crystal & case & method & remark & mean initial-state O 1s binding-energy shift (relative to the same atoms without the defect) [eV] \\
\hline
low-density amorphous InGaZnO$_{4}$ (5.24 g/cm³) & 11 non-hydroxyl O atoms (those within 4 Å of the defect) at interstitial H (charge +1; as a hydroxyl; nearest metals Ga at 2.5 Å, Ga at 2.6 Å, Zn at 2.6 Å, In at 2.7 Å and Ga at 2.9 Å) & r²SCAN & not checked against measurements; a learned potential made the glass; without the cell's charged background, about 0.2 eV higher per unit of positive charge & 0.17 \\